Calculated properties

crystal & symmetry & theory & calculated band gap [eV] \\
\hline
Br₈Hg₃Rb₂ & C2/m & r2SCAN+rVV10 & 2.73 \\
BiK₃La₂Te₆ & C2/m & r2SCAN+rVV10 & 2.37 \\
C₁₃H₁₈BrNO₂S & P1̄ & DFT-HSE06 & 5.00 \\
BrMoSe & F4̄3m & DFT-HSE06 & 1.69 \\
Sr2CoIrO6 & P-1 & r2SCAN+U & 0.65 \\
Nb6FePd & I4/mmm & DFT-r2SCAN & 0.00 \\
AsAuBi₂ & R3m & DFT-HSE06 & 0.00 \\
C₁₄H₈Cl₂N₂O & P1̄ & DFT-HSE06 & 3.97 \\